Simulation summary

## YMgIr4 (#216)
DFT (r2SCAN) results
imaginary dielectric function ε2 (interband only) at 0.5 eV: 79
imaginary dielectric function ε2 (interband only) at 0.75 eV: 81
imaginary dielectric function ε2 (interband only) at 1 eV: 56
imaginary dielectric function ε2 (interband only) at 1.25 eV: 45
imaginary dielectric function ε2 (interband only) at 1.5 eV: 40
imaginary dielectric function ε2 (interband only) at 2 eV: 39

## Ti3AuAl2 (P4/mmm)
DFT (r2SCAN) results
number of electrons in occupied 3d states per Ti atom: 3.0
EF-referenced center of mass of the occupied Ti 3d partial DOS: -1.57 eV
number of electrons in occupied 5d states per Au atom: 9.6
EF-referenced center of mass of the occupied Au 5d partial DOS: -5.37 eV
number of electrons in occupied 3p states per Al atom: 2.5
EF-referenced center of mass of the occupied Al 3p partial DOS: -3.02 eV

## VCr2Ir5 (#71)
DFT (r2SCAN) results
imaginary dielectric function ε2 (interband only) at 0.5 eV: 67
imaginary dielectric function ε2 (interband only) at 0.75 eV: 54
imaginary dielectric function ε2 (interband only) at 1 eV: 55
imaginary dielectric function ε2 (interband only) at 1.25 eV: 47
imaginary dielectric function ε2 (interband only) at 1.5 eV: 44
imaginary dielectric function ε2 (interband only) at 2 eV: 40

## AlNb4Te4Se4 (F-43m)
r2SCAN+rVV10 results
magnetic polarization J: 0.035 T